Computed values

rhombohedral HgZn3S3Se (R3m, rhombohedral), (11-20)-oriented surface, 9.8 Å slab by rev-vdW-DF2 (remark: doubtful: it includes the strain energy of another functional's geometry) → specific surface energy 0.44 J m⁻²
rhombohedral Ta2NbWC3 (R3m, rhombohedral), (11-20)-oriented surface, 6.2 Å slab by hybrid DFT (HSE06) → E_vac − EF 3.92 eV